Computed values

## a free-standing (001) film of 6 cation layers cut from monoclinic (P21/c) HfO2, with 1 NH3 taken up on each face per 26 Å² cell
r2SCAN+rVV10 results
remark: not checked against measurements; sensitive to the arrangement of H
mean cation Bader charge in cation layer 1 (counted from the face with the higher vacuum level): 2.60 e
mean cation Bader charge in cation layer 2 (counted from the face with the higher vacuum level): 2.65 e
mean cation Bader charge in cation layer 3 (counted from the face with the higher vacuum level): 2.65 e
mean cation Bader charge in cation layer 4 (counted from the face with the higher vacuum level): 2.65 e
mean cation Bader charge in cation layer 5 (counted from the face with the higher vacuum level): 2.65 e
mean cation Bader charge in cation layer 6 (counted from the face with the higher vacuum level): 2.61 e

## isolated slab with 5 metal-atom layers built from bulk ferroelectric Pca21 ZrO2 in the (111) orientation, polar direction c, 46 Å² surface cell with 1 H⁺ attached to the negative face and 1 Cl⁻ to the positive face
r2SCAN+rVV10 results
remark: not checked against measurements
mean cation Bader charge in cation layer 1 (counted from the polarization's positive face): 2.64 e
mean cation Bader charge in cation layer 2 (counted from the polarization's positive face): 2.68 e
mean cation Bader charge in cation layer 3 (counted from the polarization's positive face): 2.68 e
mean cation Bader charge in cation layer 4 (counted from the polarization's positive face): 2.68 e
mean cation Bader charge in cation layer 5 (counted from the polarization's positive face): 2.65 e